Computed values

## monoclinic HfO2 (space group P21/c), Sc on Hf's site next to interstitial H, net spin 1 μB at charge +1 and 0 μB at charge 0
HSE06 results
remark: such values missed their lab check
ħΩ (charge +1, +1/0 configuration coordinate): 25 meV
reorganization energy in charge state 0, from the optimized geometry of charge state +1: 1.27 eV
Huang–Rhys factor in charge state 0, starting from the geometry of charge state +1: 38
ħΩ (charge 0, +1/0 configuration coordinate): 29 meV
emission FWHM at 0 K for electron capture in charge state +1: 0.54 eV